DFT results

crystal  space group  functional  near-Fermi-level density of states (DOS, window half-width ≈ 0.2 eV) [states/eV per atom]
InAuZr  P6_3/mmc  DFT (LDA)  0.376